| Crystal | Space group | System | Functional | Remark | Result |
|---|---|---|---|---|---|
| Cu4Y4K2Se9 | No. 12 | neutral vacancy on the selenium sublattice (V_{Se}) (site 2 of 5), 38-atom cell, from the pure elements | HSE06 hybrid DFT | doubtful: it includes the strain energy of another functional's geometry | ΔEf 3.65 eV |
| InMn7Ti | No. 44 | - | DFT (PBEsol) | doubtful | avg. distance from Mn to its 12 NNs 2.588 Å |
| wolframite NbInO4 | - | bismuth incorporated on the niobium sublattice (Bi_{Nb}), 1 in 4 | HSE06 hybrid DFT | - | ΔE_sub 7.50 eV |
| TaGe2 | No. 153 | - | HSE06 hybrid DFT | - | density of states N(E) averaged over approximately EF ± 0.4 eV 0.267 states/eV per atom |
| GaZnSc2 | No. 123 | lithium incorporated on the gallium sublattice (Li_{Ga}), 1 in 8 | SOGGA | doubtful: it includes the strain energy of another functional's geometry | ΔE_sub 1.50 eV |
| CoPd4Al5 | P4/mmm | - | DFT (PBEsol) | - | softest optical mode frequency at q = 0 (negative if unstable) 68.23 cm^-1 |
| HfTl2Se3 | No. 11 | (010) slab, 7.9 Å film | BLYP | - | calculated lowest direct bandgap 2.026 eV |
| SnGaTe | No. 166 | - | rVV10 | - | formation energy -0.16 eV/atom |
| Ir2CoPt | R3m | neutral Co vacancy, 36-atom cell | DFT (PBEsol) | - | density of states N(E) averaged over approximately EF ± 0.4 eV 1.181 states/eV per atom; spin polarisation in the vicinity of the Fermi level -14.79 %; maximum local spin moment 1.633 Bohr magnetons |
| AgF | P63/mmc | (10-10) surface, 10.6 Å film | r2SCAN meta-GGA | - | density of states N(E) averaged over approximately EF ± 0.2 eV 0.083 states/eV per atom |
| Ga4SrBaO8 | No. 44 | zinc incorporated on the gallium sublattice (Zn_{Ga}), 1 in 8 | DFT (PBEsol) | - | total spin moment ms of the cell 1 Bohr magnetons; maximum local spin moment 0.251 Bohr magnetons |
| PdSeO3 | - | hydrogen incorporated on the oxygen sublattice (H_{O}) (3-fold site) in a sheet, 1 in 18 | r2SCAN meta-GGA | - | calculated largest gap near EF 0.480 eV; calculated ε(lowest unoccupied) − ε(highest occupied) 0.480 eV |